Computed values

| crystal | space group | system | functional | remark | result | experiment |
|---|---|---|---|---|---|---|
| tetragonal YSr4Se5 | I4/m, no. 87 | neutral selenium vacancy defect (next to 4 Sr and 2 Y), 30-atom cell, from the pure elements | PET-OMat-S (machine-learned potential) | - | defect formation energy 4.64 eV | - |
| orthorhombic In4Pd3RhSr2 | C222, no. 21 | cadmium-for-indium substitution (site 2 of 3), 1 in 12 | hybrid DFT (HSE06) | - | density of states within about 0.4 eV of the Fermi level 0.415 states/eV per atom | - |
| monoclinic Al5InSc6 | C2/m, no. 12 | silicon-for-aluminum substitution (site 3 of 3), 1 in 10 | hybrid DFT (HSE06) | doubtful: it includes the strain energy of another functional's geometry | substitution energy 0.20 eV | - |
| distorted 1T-NbTe2 | - | - | r2SCAN+SOC | - | density of states within about 0.4 eV of the Fermi level 0.436 states/eV per atom | - |
| Ta2Zr3C5 | - | film, in (100) orientation,, about 14 Å thick ({211} on the underlying cubic axes), with Mo for the outermost Ta | DFT (LDA) | - | work function 4.98 eV | - |
| monoclinic BiAt | C2/m, no. 12 | tellurium-for-bismuth substitution (5-fold site), 1 in 12 | r2SCAN+rVV10 | doubtful: it includes the strain energy of another functional's geometry | substitution energy 1.13 eV | - |
| tetragonal SnInAgTe4 | I-4, no. 82 | sulfur-for-tellurium substitution, 1 in 20 | hybrid DFT (HSE06) | - | calculated widest gap near the Fermi level 1.431 eV; calculated gap between filled and empty levels 1.431 eV | - |
| cinnabar (HgS) | P3221, no. 154 | silicon-for-mercury substitution, 1 in 12 | hybrid DFT (HSE06) | doubtful: it includes the strain energy of another functional's geometry | substitution energy 1.41 eV | - |
| rhombohedral Mg3CaO8 | R-3, no. 148 | - | DD-PBE0 | - | calculated band gap 7.35 eV | - |
| hawleyite (CdS) | - | vanadium-for-cadmium substitution, 1 in 16 | hybrid DFT (HSE06) | doubtful: the moment doesn't fit the electron count, so bands are partly filled on this k-mesh | calculated widest gap near the Fermi level 1.873 eV; calculated gap between filled and empty levels 0.000 eV; net spin moment of the cell 2.75 μB; largest spin moment on one atom 2.404 μB | undoped CdS (sphalerite, F-43m): band gap = 2.4 eV |
| monoclinic Ga2Al3N3As2 | C2, no. 5 | - | DFT (LDA) | doubtful | hole mass (harmonic mean over directions) 2.191 m_e | - |
| tetragonal RhMn4Ta5 | P4/mmm, no. 123 | - | DFT-PBEsol | - | energy of formation -0.28 eV per atom | - |
| tetragonal Ga2Pt2FeMnTi2 | P-4m2, no. 115 | iridium-for-platinum substitution (site 2 of 2), 1 in 8 | DFT (r2SCAN) | - | lattice constant a 4.293 Å; lattice constant c 6.273 Å; mean distance from the doped site to its 8 nearest neighbours 2.600 Å; change in volume per atom -0.350 % | - |
| Y3Sc4InN8 | P-4m2 | neutral N vacancy (site 4 of 4), 32-atom cell | r2SCAN+D3(BJ) | - | calculated widest gap near the Fermi level 0.352 eV; calculated gap between filled and empty levels 0.000 eV | - |
| tetragonal Ga8RuZr2 | P4/mmm, no. 123 | neutral antisite ruthenium on the zirconium sublattice, 44-atom cell | DFT-PBEsol | - | density of states within about 0.4 eV of the Fermi level 0.407 states/eV per atom | - |
| monoclinic Mg6S5Se | C2/m, no. 12 | tellurium-for-selenium substitution, 1 in 6 | DFT (r2SCAN) | - | substitution energy 1.58 eV | - |
| A15 W | - | substitutional molybdenum atom (12-fold site), 1 in 32 | vdW-DF-cx | - | density of states within about 0.4 eV of the Fermi level 0.446 states/eV per atom | - |
| tetragonal Hg2BeCdTe4 | I-42m, no. 121 | - | hybrid DFT (HSE06) | - | mean electron mass 0.08 electron masses | - |
| orthorhombic AgCNS | Pnnm, no. 58 | selenium-for-nitrogen substitution, 25% Se | DFT (LDA) | - | net spin moment of the cell 1 μB; largest spin moment on one atom 0.308 μB | - |
| hexagonal Na3P | P63/mmc | neutral Na vacancy (9-fold site), 24-atom cell | PBE0 | doubtful: a hybrid seldom loses a moment, so this one has probably kept a false state from its start | calculated widest gap near the Fermi level 1.242 eV; calculated gap between filled and empty levels 0.000 eV; net spin moment of the cell 0.000 μB; largest spin moment on one atom 0.001 μB | - |
| monoclinic HgCd4Se2Te3 | Cm, no. 8 | arsenic-for-tellurium substitution (site 2 of 3), 1 in 9 | hybrid DFT (HSE06) | doubtful: it includes the strain energy of another functional's geometry | substitution energy 1.33 eV | - |
| (111) cubic Zr2Hf6N surface | Fm-3m, no. 225 | 20.6 Å film | DFT-PBEsol | - | work function 4.51 eV | - |
| (100) monoclinic NbZr5C5 surface | C2/m, no. 12 | 14.7 Å film | BLYP | - | work function 2.62 eV | - |
| rock-salt InAs | Fm-3m | neutral In-on-As antisite, 32-atom cell, In-rich | DFT-PBEsol | doubtful | defect formation energy -0.03 eV | - |